r²SCAN predicts that La$_2$Rh$_3$Cu (space group R-3m, No. 166) has a shear modulus of elasticity of 33 GPa and an elastic modulus (E) of 92 GPa.
HSE06+D3 predicts that Cd$_4$TeSe$_2$S (space group I-42m, No. 121) has a volume per atom of 28.2 A^3/atom.
HSE06 predicts that Ca7TiN6 (space group Ibam) has a calculated E$_g$^dir of 2.50 eV.
HSE06 predicts that lanthanum lutetium oxide (space group Pnma, No. 62) has a volume per atom of 14.7 A^3/atom.
r²SCAN predicts that Nb$_7$Sn (space group Fmmm, No. 69) has a heat of formation of 0.14 eV atom⁻¹.
r²SCAN predicts that Ca$_3$Pt$_2$Al$_3$ (space group Cmcm, No. 63) has a net magnetic moment μ of 0.00 μB per atom.
r²SCAN+rVV10 predicts that the (1 0 0) rubidium platinocyanide surface (space group Imma, No. 74) has a surface energy γ of 0.29 J m⁻².
LDA gives niobium hemicarbide (space group Pnma, No. 62) a D$_{calc}$ of 8.09 g/cc, an energy above the convex hull of competing phases of -33 meV per atom and a density of states at the Fermi level of 0.30 per eV per atom. In the lab, Nb2C (Fe2N type, P63/mmc) shows a density of 7800 kg/m³.